Simulation summary

compound & symmetry & system & theory & remark & result \\
\hline
MgCaSi$_2$O$_6$ & C2/c & Si-on-Mg antisite defect & r2SCAN with HSE06 band edges & further charges may be stable & luminescence band width at room temperature for capture of a hole by the defect with charge +1 1.04 eV \\
Zn2SiO4-III & Pnma & Li on Zn's site & r2SCAN with HSE06 band edges & further charges may be stable & emission linewidth at room temperature for electron capture by the 0 charge state 0.76 eV \\
HfBa$_3$F$_{10}$ & Cmcm & F vacancy, 8f site at (0, 0.4, 0.04) & r2SCAN with HSE06 band edges & - & luminescence band width at room temperature for capture of a hole by the defect with charge 0 0.82 eV \\
GeS$_2$ & I$\bar{4}$2d & Ge self-interstitial & r2SCAN with HSE06 band edges & - & luminescence band width at room temperature for capture of a hole by the defect with charge -2 0.41 eV \\
NdKS$_2$ & R$\bar{3}$m & K-on-Nd antisite defect & r2SCAN+rVV10 with HSE06 band edges & further charges may be stable & emission linewidth at room temperature for electron capture by the -1 charge state 0.42 eV \\
BaGeF$_6$ & R$\bar{3}$m & O-for-F substitution & r2SCAN with HSE06 band edges & - & luminescence band width at room temperature for capture of a hole by the defect with charge -1 0.83 eV \\
2H-WSe2 & P63/mmc & interstitial N & r2SCAN+rVV10 with HSE06 band edges & - & emission linewidth at room temperature for electron capture by the 0 charge state 0.17 eV \\
BaSi$_2$O$_5$ & Pnma & As-for-Si substitution & r2SCAN with HSE06 band edges & - & luminescence band width at room temperature for capture of a hole by the defect with charge -1 0.78 eV \\
Ba2LaSbO6 & R-3 & Mg on La's site & r2SCAN with HSE06 band edges & - & emission linewidth at room temperature for electron capture by the 0 charge state 0.65 eV \\
ordered CdTe$_{0.75}$Se$_{0.25}$ & Pmm2 & Te self-interstitial & r2SCAN+rVV10 with HSE06 band edges & - & emission linewidth at room temperature for electron capture by the +1 charge state 0.27 eV \\
SnK$_4$O$_4$ & P$\bar{1}$ & Sn-on-K antisite defect, Wyck. 2i, x/a = 0.22, y/b = 0.46, z/c = 0.12 & r2SCAN with HSE06 band edges & further charges may be stable & emission linewidth at room temperature for electron capture by the +3 charge state 0.59 eV \\
ordered Mg$_{0.75}$Zn$_{0.25}$O & Cmmm & O self-interstitial & r2SCAN with HSE06 band edges & - & luminescence band width at room temperature for capture of a hole by the defect with charge -2 0.79 eV \\
Al$_4$Ba$_3$O$_9$ & P$\bar{1}$ & Al self-interstitial & r2SCAN with HSE06 band edges & further charges may be stable & luminescence band width at room temperature for capture of a hole by the defect with charge +1 0.65 eV \\
orpiment (As$_2$S$_3$) & - & Cr-for-As substitution, 4e site (0.38, 0.18, 0.01) & r2SCAN+rVV10 with HSE06 band edges & - & luminescence band width at room temperature for capture of a hole by the defect with charge -1 0.36 eV \\
ReNa$_3$Rb$_2$O$_6$ & C2/m & interstitial H & r2SCAN with HSE06 band edges & further charges may be stable & luminescence band width at room temperature for capture of a hole by the defect with charge 0 0.68 eV \\
La2MgGeO6 & R-3 & Ge on Mg's site & r2SCAN with HSE06 band edges & - & luminescence band width at room temperature for capture of a hole by the defect with charge 0 0.74 eV \\
tetragonal MgBa$_2$Si$_2$O$_7$ & - & Ba vacancy & r2SCAN with HSE06 band edges & further charges may be stable & emission linewidth at room temperature for electron capture by the -1 charge state 0.78 eV \\
MgAl2S4 & Pnma & Be on Al's site, site 4c at 0.41 0.25 0.91 & r2SCAN with HSE06 band edges & - & emission linewidth at room temperature for electron capture by the 0 charge state 0.50 eV \\
defect chalcopyrite Al$_2$CdTe$_4$ & - & Si-for-Al substitution, Wyckoff position 2b at (0, 0, 0.5) & r2SCAN+rVV10 with HSE06 band edges & - & luminescence band width at room temperature for capture of a hole by the defect with charge 0 0.30 eV \\
TiZrPb$_2$O$_6$ & R3m & interstitial Co & DD-RSH-CAM & further charges may be stable & emission linewidth at room temperature for electron capture by the +3 charge state 0.61 eV \\
Sb4(P2Se6)3 & P21/c & N on Se's site, site 4e at 0.13 0.15 0.06 & r2SCAN+rVV10 with HSE06 band edges & further charges may be stable & emission linewidth at room temperature for electron capture by the 0 charge state 0.38 eV \\
ScBiSr$_2$O$_6$ & P2$_1$/c & N-for-O substitution, 4e site (0.33, 0.21, 0.04) & r2SCAN with HSE06 band edges & - & luminescence band width at room temperature for capture of a hole by the defect with charge -1 0.57 eV \\
BeMgSe$_2$ & I$\bar{4}$2d & Mn-for-Mg substitution & r2SCAN with HSE06 band edges & Its formation energy is below zero at every Fermi level, so either the crystal takes up this defect in bulk, or a competing phase that would limit it isn't listed & emission linewidth at room temperature for electron capture by the +1 charge state 0.33 eV \\
InAl3Sb4 & P-43m & O on Sb's site & r2SCAN+rVV10 with HSE06 band edges & - & emission linewidth at room temperature for electron capture by the +1 charge state 0.35 eV \\